Simulation summary

compound	system	theory	remark	estimated residual outward kinetic energy of Cl after escape, for a recoil energy of 5.899 eV [eV]	estimated residual outward kinetic energy of Cl after escape, for a recoil energy of 9.318 eV [eV]
dimerized Si(100) (2×1) with a single Cl chemisorbed on every dimer atom	recoil ejection of Cl from the surface, kick 50° from the outward normal at a random open azimuth to the Cl atom, which has 1 Cl-Si bond to the surface and is outermost, 1.18 nm² cell at 0 K	r2SCAN molecular dynamics	not checked against measurements	0.12	2.00